compound  symmetry  case  theory  remark  result
ordered PtS₁.₂₅Te₀.₇₅  Pm, no. 6  +1.5% [100]/[010] shear strain  rev-vdW-DF2  -  electronic density of states near the Fermi level (within about 0.4 eV) 0.313 states/eV per atom; strain energy 0.839 meV per atom; shear stress component 0.867 GPa
ordered Mg₀.₅Zn₀.₅O  I4₁/amd, no. 141  fixed CdZnO₂ cell  r2SCAN meta-GGA  -  average distance from each atom to its closest neighbor 2.200 Å; mean distance between the magnesium site and the 6 closest atoms 2.257 Å
C1 Si1 Ti1 W1  R3m, no. 160  -2.4% (0001) biaxial strain  PET-MAD-S 1.6 (machine-learned potential)  -  average volume per atom 12.6 Å^3/atom
ordered In₀.₅Ga₀.₅As  Fd3̄m, no. 227  -  PET-OMat-S (machine-learned potential)  -  formation energy -0.01 eV/atom
As1 Ba1 K1  P6̄2m, no. 189  -  SevenNet-0 (machine-learned potential)  -  arithmetic mean of the Voigt and Reuss shear moduli 9.34 GPa; Hill Young's modulus E_H 24.71 GPa; elastic stiffness constant C11 33.25 GPa; elastic stiffness constant C12 18.70 GPa; elastic stiffness constant C13 13.84 GPa; elastic stiffness constant C33 51.31 GPa
Bi3RuFe2O9  C2/m  -  PET-OMat-S (machine-learned potential)  -  average volume per atom 12.9 Å^3/atom
Ag2 S1 Se3 Si1 Zn1  Cm, no. 8  -  GAM  -  θ_D from elastic constants 215.1 K
CH₂As₄  P1, no. 1  -  r2SCAN+D3(BJ)  doubtful  electron effective mass m* 0.35 m₀
C12H16NiO2S8  P-1  -  HSE06+D3(BJ)  -  calculated smallest direct gap 0.957 eV; hole effective mass (harmonic mean over directions) 1.312 m₀
ordered Cd₀.₈Zn₀.₂Se  I4̄, no. 82  -2.4% (001) biaxial strain  SevenNet-l3i5+D3(BJ) (machine-learned potential)  -  average volume per atom 27.0 Å^3/atom
HfZr3P4  P-3m1  P-3m1 order with 20% unlike pairs  PET-OMAD-S (machine-learned potential)  -  polycrystalline transverse sound velocity 3.324 km/s; θ_D from elastic constants 420.6 K
Cs2 F6 Li1 N1  Fm3̄m, no. 225  pressure: 3 GPa  DFT (PBEsol)  doubtful  hole effective mass (harmonic mean over directions) 4.528 m₀
N2 Nb1 V1  Imm2, no. 44  -  vdW-DF  -  electronic density of states near the Fermi level (within about 0.4 eV) 0.233 states/eV per atom
wurtzite magnesium sulfide  P6₃mc, no. 186  starting prototype: wurtzite  DFT (PBEsol)  -  calculated bandgap 3.31 eV
In2 Mg1 N4 Sn1  Pmm2, no. 25  -  r2SCAN meta-GGA  -  average volume per atom 14.1 Å^3/atom
Ga1 In1 O6 Sc1 Ti1  R3, no. 146  -  r2SCAN+rVV10  doubtful: the gap is so narrow that the bands may be crossed or inverted  calculated bandgap 0.11 eV
Sc2GeN  P63/mmc  -  OFR2  -  formation energy -1.45 eV/atom
double perovskite barium manganese tungstate  -  -  AM05  not the ground state  average volume per atom 13.6 Å^3/atom
Ag1 Cu1 Se6  C2/m, no. 12  -  HSE06 hybrid DFT  -  electronic density of states near the Fermi level (within about 0.2 eV) 0.266 states/eV per atom
Au2 Bi1 Sr2  Cmmm, no. 65  -  HSE06 hybrid DFT  -  average volume per atom 28.7 Å^3/atom
Lu1 Ni1 Pb1  P6₃mc, no. 186  pressure: 4 GPa  r2SCAN meta-GGA  -  electronic density of states near the Fermi level (within about 0.2 eV) 0.648 states/eV per atom
ordered CuGa₀.₅Al₀.₅O₂  P3̄m1, no. 164  -  DFT (PBEsol)  -  electron effective mass m* 0.54 m₀
Co1 Ni1 P1  P4/nmm, no. 129  +3% (100) biaxial strain  r2SCAN meta-GGA  -  average volume per atom 10.9 Å^3/atom
TlGeSbBr6  P312  -  r2SCAN meta-GGA  -  hole effective mass (harmonic mean over directions) 0.556 m₀
Sc2GeAt2  R-3m  -  rev-vdW-DF2  -  average volume per atom 29.5 Å^3/atom
Pd8 Ta1  I4/mmm, no. 139  -  EAM (force field)  -  elastic stiffness constant C44 73.16 GPa; ν_VRH 0.408; longitudinal wave speed c_L in a polycrystal 4.120 km/s; polycrystalline transverse sound velocity 1.621 km/s; θ_D from elastic constants 221.1 K
ordered Ta₀.₅Nb₀.₅Sn₂  I422, no. 97  +3% (110) biaxial strain  r2SCAN meta-GGA  -  electronic density of states near the Fermi level (within about 0.2 eV) 0.584 states/eV per atom; strain energy 26.88 meV per atom; ⟨σ_∥⟩ (tension positive) 5.873 GPa
ordered Zn₀.₅Hg₀.₅S₀.₅Se₀.₅  P3m1, no. 156  fixed CdHgSSe cell  DFT (PBEsol)  -  lowest zone-center optical phonon frequency (negative if imaginary) 39.95 cm⁻¹
Cs2 F1 H4 In1  P4/mmm, no. 123  -  HSE06 hybrid DFT  -  photon energy at which the absorption coefficient reaches 10 μm⁻¹ 4.871 eV; reflectance (589 nm) 6.438 %; index of refraction at 589 nm 1.680; imaginary part of the refractive index at 589 nm 0.000; index of refraction at 193 nm 1.705; imaginary part of the refractive index at 193 nm 0.560
Au3 Mn1 Na1 Te4  P4̄3m, no. 215  -  SevenNet-0 (machine-learned potential)  without LO-TO splitting  highest-frequency Γ mode without LO–TO splitting 166 cm⁻¹
Ge1 S1 Se1  P6₃mc, no. 186  -  HSE06 hybrid DFT  doubtful: it includes the strain energy of another functional's geometry  formation energy -0.15 eV/atom
Mo2 Nb4 W3  P3̄m1, no. 164  -  r2SCAN meta-GGA  -  unit-cell parameter a 4.537 Å; lattice constant c 8.413 Å; mass density 12.35 g/cc; average distance from each atom to its closest neighbor 2.743 Å